We ran r2SCAN+rVV10 on Hg$_2$MgS$_4$Zn (I-42m, No. 121) and found that its bulk modulus K is 66 GPa.